First-principles data

r2SCAN+SOC predicts that neutral La on the In site (La_In) in CaLaRh4In2 (#187) (supercell size: 32 atoms) has an average DOS within approximately ±0.4 eV of the Fermi level of 0.634 states/eV per atom.